Simulation summary

bare Ru(0001), reaction ethanedithiol → C2H5S2* + H* (by C-H scission; ethanedithiol = 1,2-ethanedithiol), 1.01 nm² cell; r2SCAN+rVV10; Bader net atomic charge of the reacting Ru at the saddle point 0.07 e; Bader net atomic charge of the reacting C at the saddle point -0.22 e; Bader net atomic charge of the reacting H at the saddle point 0.01 e